fergusonite LuNbO4 in C2/c, (010) surface
functional: r2SCAN
surface energy: 0.81 J/m2

Ti2BC in Cmcm, (010) surface
functional: r2SCAN
surface energy: 2.27 J/m2

TiCo4Al3(01-15) surface in R-3m
functional: r2SCAN
surface energy: 2.61 J/m2

CoAl6(2 0 1) surface in Cmcm, non-spin-polarized
functional: r2SCAN
surface energy: 1.08 J/m2

Sr2GeO4(0 1 1) surface in P2_1/c
functional: r2SCAN
surface energy: 0.91 J/m2

Ba5Rh6O18(1 1 0) surface in Im-3
functional: r2SCAN
surface energy: 0.67 J/m2

TiV3(0 0 1) surface in P4/nmm
functional: r2SCAN
surface energy: 1.45 J/m2

Ni7InAs2 in I4/mmm, (116) surface, no spin
functional: r2SCAN+rVV10
surface energy: 1.67 J/m2

monoclinic double perovskite Sr2ScNbO6(0 0 1) surface
functional: r2SCAN
surface energy: 1.25 J/m2

BaPd2Sn(1 0 1) surface in Pnma
functional: r2SCAN
surface energy: 0.67 J/m2

Ga3AsTe2Se(1 0 -1) surface in Cm
functional: r2SCAN+rVV10
surface energy: 0.57 J/m2

NaErTi2O6(0 1 0) surface in Pmc2_1
functional: r2SCAN+rVV10
surface energy: 1.42 J/m2

Sr2LaSbO6(1 1 1) surface in P2_1/c
functional: r2SCAN
surface energy: 1.04 J/m2

ScRu4Ga3 in Pmmm, (010) surface
functional: r2SCAN
surface energy: 2.00 J/m2

Hf3Si2(2 1 0) surface in P4/mbm
functional: r2SCAN+rVV10
surface energy: 2.63 J/m2

RbPb2Sn2(1 0 2) surface in I4/mmm
functional: r2SCAN+rVV10
remark: perhaps lowered by a distortion
surface energy: 0.40 J/m2

YCo3Ni2(10-11) surface in P6/mmm
functional: r2SCAN
surface energy: 2.15 J/m2

LaOsGe3(1 1 2) surface in I4mm
functional: r2SCAN
surface energy: 1.27 J/m2

ZnAlBS4(1 0 1) surface in I-4
functional: r2SCAN+rVV10
remark: may be polar
surface energy: 0.78 J/m2

Zr2Zn(1 1 0) surface in I4/mmm
functional: r2SCAN+rVV10
surface energy: 1.92 J/m2

C40 TaSi2(11-20) surface in P6_422
functional: r2SCAN
surface energy: 2.28 J/m2

BaLa2O2(1 0 5) surface in I4/mmm
functional: r2SCAN
surface energy: 0.48 J/m2

Ca2TbRuO6(1 1 1) surface in P2_1/c
functional: r2SCAN
surface energy: 1.29 J/m2

Na4Sn2Bi5(1 0 -2) surface in P2/m
functional: r2SCAN+rVV10
remark: perhaps lowered by a distortion
surface energy: 0.26 J/m2